DFT results

Fe₂PdMn₂Co₄ (C2/m) by DFT (PBEsol) (remark: doubtful) => calculated density 9.533 g/cm³, mean NN distance 2.403 Å, unit cell dimension a 7.845 Å, lattice parameter b 3.529 Å, cell length c 7.464 Å, lattice angle β of the conventional cell 108.2 deg
TiV₅ (Cmmm) by DFT-LDA => near-Fermi-level density of states (DOS, window half-width ≈ 0.2 eV) 1.732 states/eV per atom
Ta3RuSe8 (Cm), As substituting for Se (site 2 of 4), 1 in 16 by HSEsol => near-Fermi-level density of states (DOS, window half-width ≈ 0.4 eV) 0.310 states/eV per atom
Ca2Pt4NiGe3 (P-4m2), neutral Ge-on-Pt antisite (site 3 of 3), 30-atom cell, from the pure elements by r2SCAN meta-GGA => formation energy E_f 1.1 eV
Pd₂AuZn (P4/mmm), neutral Pd on the Zn site, vs. pure elements, 32 atoms/cell by HSE06 hybrid DFT (remark: doubtful: it includes the strain energy of another functional's geometry) => formation energy E_f 1.4 eV
D019 MoIr₃, Ir-site Si, 1/18 substitution by r2SCAN meta-GGA => substitutional energy 0.5 eV
HfZrO (P3m1) by r2SCAN meta-GGA => near-Fermi-level density of states (DOS, window half-width ≈ 0.4 eV) 0.260 states/eV per atom, G_Hill 107.7 GPa, isotropic Young's modulus in the Voigt–Reuss–Hill (VRH) scheme 269.3 GPa, C11 328.1 GPa, C12 98.27 GPa, C13 115.3 GPa
Fr₂TeS₂ (Cmc2₁), (110)-oriented surface, 19.2 Å thick by HSE06 hybrid DFT => calculated lowest direct band-gap energy E_dir 2.345 eV
HfPTe (C2/m), neutral P interstitial, 30-atom cell, from the pure elements by SevenNet-l3i5 (machine-learned potential) (remark: doubtful: it relaxed to a cell whose proportions differ from the given one's by over 8%) => formation energy E_f 2.1 eV
CoNi₄Si₁₀ (C2/m), neutral Ni vacancy (site 2 of 2), periodic cell with 45 atoms by DFT-LDA => near-Fermi-level density of states (DOS, window half-width ≈ 0.4 eV) 0.265 states/eV per atom
Cr₃Al₄ (I4/mmm), (100)-oriented surface, 6.0 Å thick by PBEsol+DMFT => largest persistent d-electron local moment in the paramagnet 4.226 μ_B, maximum equal-time d-shell moment 4.328 μ_B
Ti₃₅Sn (P6/mmm) by vdW-DF3-opt2 => near-Fermi-level density of states (DOS, window half-width ≈ 0.4 eV) 1.195 states/eV per atom
C54 RuAl₂, Ru-site Te, 1/8 substitution by HLE17 => calculated energy gap between occupied and unoccupied states 0.000 eV
MgPd₃O₆ (Cmmm) by PBE0 => calculated largest eigenvalue gap in the neighborhood of the Fermi level 2.013 eV, calculated energy gap between occupied and unoccupied states 2.013 eV
CsTiO6I (P312), (11-20) surface, 10.4 Å film by HSE06 hybrid DFT => calculated lowest direct band-gap energy E_dir 3.953 eV
Ru3CuAl2 (P-3m1), (10-10) surface, 3.6 Å film by PET-OMat-S (machine-learned potential) => surface energy σ 2.3 J/m²